DFT results

compound	space group	theory	remark	energy relative to the composition-weighted average of LiSr4Ta3O12 and LiSr4Nb3O12 in their Im-3m forms [meV per atom]
LiSr4Ta2NbO12	I4/mmm	mBEEF	doubtful: the cell and its end members may not have kept one structure	-0.373
Nb2TaSr4LiO12	I4/mmm	GGA-PBEsol	doubtful: the cell and its end members may not have kept one structure	-0.270